First-principles data

formula & system & functional & remark & ⁶⁷Zn quadrupole coupling constant (C_Q) [MHz] \\
\hline
InGaZnO₄ (amorphous, low density, 5.53 g/cm³) & Zn atom (bonded to 4 O at 1.87 to 2.15 Å), non-defective cell, melt-quench realization 7 & HSE06 on r²SCAN geometries & such values missed their lab check; a learned potential made the glass & -33.2 \\